Computed values

With MACE-MPA-0 (machine-learned potential), we obtain for the cesium gold mercury telluride CsAuHgTe2 (space group Cmme, orthorhombic) (remark: without LO-TO splitting) an ω_max(Γ) of 186 cm-1. With DFT (PBEsol), we obtain for MAX-phase V2GaC (-1.5% biaxial strain in the (0001) plane) (remark: without LO-TO splitting) an ω_max(Γ) of 740 cm-1. With r²SCAN+rVV10, we obtain for Sn3MgO4 (space group Amm2) (+3% shear strain between [010] and [100]) (remark: without LO-TO splitting) an ω_max(Γ) of 588 cm-1. Calculations on the lithium lanthanum sulfide LiLaS2 (space group I41/amd, tetragonal) with PET-OMat-S (machine-learned potential) (remark: without LO-TO splitting) yield an ω_max(Γ) of 237 cm-1.